Simulation summary

Formula, Symmetry, System, Method, Remark, Result
Fe1 Ir1 O4, I41md, -, HSE06 hybrid DFT, -, theoretical band gap 0.57 eV
Ca1 O8 V3, C2/m, -, r2SCAN+U, the magnetic order is undecided, maximum local moment m_max 0.78 Bohr magnetons; net magnetization 0.07 T; magnetic energy difference ΔE = E_other − E_FM (lowest-energy other order) -0.1 meV per magnetic atom
cubic perovskite SrFeO3, Pm-3m, -, r2SCAN meta-GGA, -, V/N 11.2 Å^3/atom
As7 Ga8 N1, F-43m, -, r2SCAN meta-GGA, -, V/N 21.1 Å^3/atom
Ba3 O9 Y4, R-3m, -, r2SCAN+rVV10, -, crystallographic density D_x 5.55 g/cm³; cohesive energy 6.60 eV/atom
La3Ge, P42/n, (110) surface, GGA-PBEsol, -, E_surf 0.87 J m-2
La1 O12 Ti6, C2/m, -, r2SCAN meta-GGA, the magnetic order is undecided, maximum local moment m_max 0.42 Bohr magnetons; net magnetization 0.16 T; absolute value of the spin polarization at E_F 92 %; magnetic energy difference ΔE = E_other − E_FM (lowest-energy other order) 2 meV per magnetic atom
Cd2 S1 Se1, P-4m2, -, HSE06+D3, -, V/N 26.1 Å^3/atom